Simulation summary

formula, space group, functional, result
CsRb2AgF4, Cmcm, r2SCAN meta-GGA, NN Ag–F separation 2.29 angstrom; NN Rb–F separation 2.72 angstrom; NN Cs–F separation 3.07 angstrom
YFe12B6, R-3m, r2SCAN meta-GGA, NN Fe–B separation 2.05 angstrom; NN Y–B separation 3.01 angstrom
Sr2ZnIn, P4/mmm, r2SCAN meta-GGA, NN Sr–In separation 3.45 angstrom; NN Sr–Zn separation 3.45 angstrom
LaPdGaAl2, Imm2, r2SCAN meta-GGA, NN Pd–Al separation 2.47 angstrom; NN Pd–Ga separation 2.54 angstrom; NN La–Al separation 3.25 angstrom
SrZn11Al, C2/m, r2SCAN meta-GGA, shortest Zn–Zn distance 2.56 angstrom; NN Zn–Al separation 2.61 angstrom; NN Sr–Zn separation 3.19 angstrom
Mg2PoSe, I-42d, r²SCAN+rVV10, NN Mg–Se separation 2.59 angstrom; NN Mg–Po separation 2.85 angstrom
TiTcCoGe, F-43m, r2SCAN meta-GGA, NN Tc–Ge separation 2.57 angstrom; NN Ti–Co separation 2.57 angstrom
Cs4KPb3F12, Im-3m, r2SCAN meta-GGA, NN Pb–F separation 2.28 angstrom; NN K–F separation 2.50 angstrom; NN Cs–F separation 3.38 angstrom
Ta7Nb, I4/mmm, r2SCAN meta-GGA, shortest Ta–Ta distance 2.85 angstrom; NN Ta–Nb separation 2.86 angstrom
Rb2NaVCl6, Fm-3m, r²SCAN+U+rVV10, NN V–Cl separation 2.38 angstrom; NN Na–Cl separation 2.67 angstrom; NN Rb–Cl separation 3.58 angstrom
Mn2RhSi, I-4m2, r2SCAN meta-GGA, shortest Mn–Mn distance 2.62 angstrom; NN Mn–Rh separation 2.62 angstrom; NN Mn–Si separation 2.62 angstrom
YbWN3, C2/c, r2SCAN meta-GGA, NN W–N separation 1.79 angstrom; NN Yb–N separation 2.25 angstrom